First-principles data

r2SCAN+SOC run on Sc₂HfIn in No. 123 finished: formation energy from the elements = -0.3 eV atom⁻¹
r2SCAN+SOC run on A15 Cr3Pt in Pm-3n, Re substituting for Pt, 12.5% Re finished: density of states within about 0.4 eV of the Fermi energy = 1.241 states/eV per atom
DFT (PBEsol) run on PdNi, slab cut parallel to the (001) plane, ~9 Å thick ({311} of the parent cubic lattice), outermost Pd replaced by Co finished: vacuum work function = 4.8 eV
HISS run on Tl₂MnSnTe₄ in No. 121, (100) surface, 4.2 Å thick film (remark: not the ground state; doubtful: it includes the strain energy of another functional's geometry) finished: E_surf = 0.2 J/m²
HSE06 hybrid DFT run on CsCl-type OsAl, (110) surface, 8.5 Å thick film (remark: doubtful: it includes the strain energy of another functional's geometry) finished: E_surf = 2.7 J/m²
DFT (PBEsol) run on ScRuC2 in P4/nmm finished: mean atomic volume = 11 Å³ per atom
PET-OMat-S (machine-learned potential) run on IrNiSi₄ in No. 166, zinc replacing silicon (ZnSi) (4-fold site), 1 of 16 replaced finished: substitution energy E_sub = 0.4 eV
RS-DDH run on H₆CdI₂C₂N₂O₂ in No. 2, neutral vacant iodine site (VI), 30-atom supercell finished: calculated electronic gap between occupied and empty levels = 2.070 eV, total spin magnetic moment of the cell = 1 μ_B, largest atomic spin magnetic moment = 0.312 μ_B